Simulation summary

crystal  system  theory  remark  reactive adsorption energy from the gas (negative if exothermic) [eV]
Si(OEt)4 adsorbed on bare Si(100), with buckled dimers (p(2×2))  coverage 0.85 per nm², reacted: split into SiC6H15O3 (on Si) and C2H5O (on Si), 1 Si-O and 1 C-H bonds opened and 1 Si-H bond formed  HSE06-D3//r²SCAN+rVV10  the same calculation in r2SCAN+rVV10 missed its lab check; other products may be lower  -2.45
AlMe3 adsorbed on Si0.5Ge0.5(100)-(2×1), with one H on each dimer atom  coverage 0.82 per nm², reacted: split into AlC2H6 (on Ge) and CH3 (on Si), 1 Al-C bond opened  rev-vdW-DF2//r²SCAN+rVV10  not checked against measurements; one random arrangement of the alloy; counts from the monomer, though the vapour can be largely dimers; other products may be lower  -0.88